LiMgN in Pnma by diffusion Monte Carlo on cohesion (with LDA's fixed nodes) => DMC cohesive energy 3.418 eV/atom